{"compound": "CHF3 adsorbed on GaN(0001), with OH on three in four of the top Ga atoms and H2O on the rest", "system": "coverage 0.95 per nm², intact", "method": "HSE06-D3//r²SCAN+rVV10", "remark": "not checked against measurements; the slab has an unscreened polarization field; the surface is metastable, as it has a lower form", "E_ads (negative for stable adsorption) [eV]": -0.28}
{"compound": "AuAl", "space_group": "P21/m", "system": "interstitial N next to a vacancy of Al, vacancy on the 2e Al site whose nearest neighbor is Au at 2.61 Å, cell with β = 92°", "method": "RPBE", "remark": "not checked against measurements; a lower pair with a displaced host atom isn't counted; a host atom left its site as it relaxed; may depend on the cell's size; only metastable, as the same atoms are lower as a pair", "relative formation energy of N (most stable site = 0) under extreme Au-rich conditions, at which a native defect forms at no energy cost [eV]": 0.93, "relative formation energy of N (most stable site = 0) under extreme Al-rich conditions, at which a native defect forms at no energy cost [eV]": 2.65, "ΔEf relative to the most stable N site (midpoint chemical potentials) [eV]": 1.79}
{"compound": "Si-N bond breaking by OH⁻(aq) in SiCN modeled as a Si(OH)3-N(CH3)SiH3 cluster", "system": "3 additional explicit water molecules, 1 M etchant, associative mechanism", "method": "ωB97M-V/SMD//B3LYP-D4", "remark": "this method missed its lab check", "Eel(product complex) − Eel(separated reactants) [kJ/mol]": -115.5}
{"compound": "Ru(hfac)2(CO)2 adsorbed on Ru(0001) precovered with 13.2 Al per nm²", "system": "1.59 nm² cell, hfac: hexafluoroacetylacetonate", "method": "optB88-vdW//rev-vdW-DF2", "remark": "the same calculation in rev-vdW-DF2 missed its lab check on clean surfaces; the surface itself rearranges; an adsorbed state may be short-lived; the search may have missed a lower arrangement of the layer", "adsorption energy (negative values indicate binding) [eV]": -3.01}
{"compound": "amorphous 10:1:1 indium-gallium-zinc oxide", "system": "O atom (bonded to 3 In and 1 Zn; 3.37 Å from the defect) at an O vacancy holding one H (charge +1; as H on metal; the missing O was bonded to 1 In, 1 Ga and 1 Zn; nearest metals Ga at 1.8 Å, Zn at 2.0 Å, In at 2.2 Å, In at 3.3 Å and In at 3.7 Å)", "method": "HSE06 on r²SCAN geometries", "remark": "such values missed their lab check; a learned potential made the glass; the structure isn't a minimum in HSE06", "nuclear quadrupole coupling constant C_Q of ¹⁷O [MHz]": 2.29}
{"compound": "Si3H8* → SiH3SiHSiH3* + H* on NiSi(111), Ni/Si termination, 1.9 OCH(CH3)CH2NMe2 per nm² precoverage", "system": "1.54 nm² cell, dmap: 1-dimethylamino-2-propoxide", "method": "optB88-vdW//rev-vdW-DF2", "remark": "the same calculation in rev-vdW-DF2 missed its lab check on clean surfaces' barriers; the layer has a lower arrangement that the search missed; any barrier to entering the layer is left out", "ETS relative to the gas-phase reactant [eV]": -0.63}
{"compound": "surface dissociation of AlH(dmap)* into AlH* and dmap* on Al-terminated Ni2Al3(10-11)", "system": "dmap: 1-dimethylamino-2-propoxide", "method": "rev-vdW-DF2", "remark": "this method missed its lab check; DFT didn't follow the whole path", "Ea from the adsorbed reactant [eV]": 0.99}
{"compound": "α-cristobalite SiO2(101) with 4.9 single silanols per nm² after addition of 4.9 HF per nm²", "system": "recoil ejection of F from the surface, kick along the outward normal to the F atom, which has no covalent bonds to the surface and lies 1.97 Å below the highest atom, 1.63 nm² cell at 0 K, one trajectory after a recoil of 3.608 eV, the departing fragment being the kicked atoms with any ligands that hung on them, less any that have broken away", "method": "r²SCAN molecular dynamics", "remark": "may be off, as the trajectory didn't conserve energy well", "height gained by the departing fragment at t = 98.86 fs [Å]": 3.51, "height gained by the departing fragment at t = 115.78 fs [Å]": 4.01, "height gained by the departing fragment at t = 133.27 fs [Å]": 4.51, "height gained by the departing fragment at t = 151.78 fs [Å]": 5.01, "height gained by the departing fragment at t = 172.07 fs [Å]": 5.51}
{"compound": "clean In0.5Ga0.5As(110) slab", "system": "Ru atom (bonded to 4 O, and to As of the surface) of intact adsorbed RuO4, surface coverage 0.69 nm⁻²", "method": "HSE06 ΔSCF on r²SCAN+rVV10 geometries", "remark": "its lab check passed, but had no case like this; the alloy is an ordered stand-in; its calibration, in a metal, may not carry over; a bond of the surface opens; less sure, as electrons probably drifted into a level that the hole pulls down; less sure for a transition metal in a compound", "binding energy Eb of the ruthenium 3d5/2 level with respect to the vacuum level of the surface without adsorbates (calibrated to one measured line) [eV]": 288.94}
{"compound": "indium zinc oxide (amorphous, 1 In per 3 Zn)", "system": "In atom (bonded to 6 O; 2.50 Å from the defect) at interstitial H (charge +1; as a hydroxyl; nearest metals Zn at 2.3 Å, In at 2.5 Å, In at 2.5 Å, In at 2.7 Å and In at 2.8 Å)", "method": "HSE06 on r²SCAN geometries", "remark": "such values missed their lab check, which had only other elements; a learned potential made the glass", "C_Q (e²qQ/h) of ¹¹⁵In [MHz]": 158}
{"compound": "bixbyite Y2O3", "system": "F replacing O (F_O), total spin moment of 1 μB in the 0 charge state and 0 μB in the -1 charge state, with a metastable structure in the -1 charge state", "method": "HSE06", "remark": "a lower electronic state was found; such energies were too low in their lab check", "vertical excitation energy from the defect level to the CBM, initial charge state -1 [eV]": 1.05}
{"compound": "the gas-phase protolysis NiCp(NO) + HCl → NiCl(NO) + CpH", "method": "ωB97M-V//ωB97X-D3(BJ)", "remark": "this method missed its lab check on activation energies; spin-contaminated; part of the path wasn't followed, so the barrier may be higher; a lower saddle may exist", "ΔH‡(298 K) relative to separated reactants on the singlet surface [kJ/mol]": 75.2}
{"compound": "Ir(CH2CHCH2)(CO)3 on the (111) surface of iridium precovered with 3.1 CH2CHCH2 species per nm²", "system": "surface cell area 1.61 nm²", "method": "r²SCAN+rVV10//rev-vdW-DF2", "remark": "the same calculation in rev-vdW-DF2 missed its lab check on clean surfaces; a bond is so stretched that an adsorbate may be little more than its pieces; a ligand is bound by another atom than usual", "adsorption energy (negative values indicate binding) [eV]": -3.74}
{"compound": "gallium zinc oxide (amorphous, 5 Ga per 1 Zn)", "system": "O atom (bonded to 3 Ga and 1 Zn; 3.73 Å from the defect) at interstitial H (charge +1; as a hydroxyl; nearest metals Ga at 2.3 Å, Ga at 2.5 Å, Zn at 2.6 Å, Ga at 2.6 Å and Zn at 3.1 Å)", "method": "LAK on r²SCAN geometries", "remark": "such values missed their lab check; a learned potential made the glass", "nuclear quadrupole coupling constant C_Q of ¹⁷O [MHz]": 2.22}
{"compound": "the product complex of the gas-phase protolysis Si(OCH3)4 + N2H4 → Si(NHNH2)(OCH3)3 + CH3OH", "system": "singlet", "method": "PBE0-D3(BJ)//ωB97X-D3(BJ)", "remark": "not checked against measurements", "H − H(separated reactants) at 298 K [kJ/mol]": 14.9}
{"compound": "diamond (111) face with all other surface sites capped by H atoms", "system": "reaction SiH2(g) → SiH2* (addition to dangling bonds; the Si atom bridges the two sites) at two neighbouring top atoms (bare C and bare C), 0.88 nm² surface cell", "method": "rev-vdW-DF2//r²SCAN+rVV10", "remark": "r2SCAN+rVV10 missed its lab check on barriers; a lower path may exist; a spin crossing wasn't calculated", "Ea (relative to the adsorbed state) [eV]": 0.00, "barrier for the reverse reaction [eV]": 1.46}